DFT results

compound & system & functional & remark & Arrhenius E_des for intact molecular desorption at 400 °C [eV] & log10 A (s⁻¹), molecular desorption, 400 °C & log10[k_des,mol (s⁻¹)] at 250 °C & log10[k_des,mol (s⁻¹)] at 400 °C \\
\hline
OH-terminated amorphous SiO₂ (4.1 OH nm⁻²) & MoCl5 adsorbed on a full inhibitor layer of trimethoxy(phenyl)silane (bound by SiPh(OMe)3 + H* → SiC8H11O2* + CH4O; 2.1 per nm²), 1.45 nm² supercell & transition-state theory on r2SCAN+rVV10 & not checked against measurements; one patch of a glass that a learned potential made; the slab has a lower form; with estimated vibrations & 0.53 & 16.5 & 11.4 & 12.6 \\